First-principles data

Calculations on CsBe4As3 (P4/mmm, No. 123) with SevenNet-0 (machine-learned potential) yield a compression modulus of 41 GPa.